compound & space group & theory & valence-band separation E_v1 − E_v2 within the VBM spin channel [eV] \\
\hline
Cl1 Cs2 I5 Tc1 & No. 107 & r2SCAN+rVV10 & 0.04 \\
Fe1 Ni1 O8 P2 & No. 11 & r2SCAN+U & 0.00 \\
rubidium chromium selenide Rb2CrSe2 & No. 72 & r2SCAN+rVV10 & 0.02 \\
CaCm2S4 & No. 122 & r²SCAN & 0.17 \\
Sr2NiPoO6 & C2/m & r2SCAN+U & 0.27 \\
Br3 Eu1 Sb1 Sr2 & No. 123 & r2SCAN+rVV10 & 0.00 \\
Mn1 O8 S2 Tl1 & No. 2 & r2SCAN+U & 0.14 \\
Ge1 Mn1 Rb2 Te4 & No. 121 & r2SCAN+rVV10 & 0.00 \\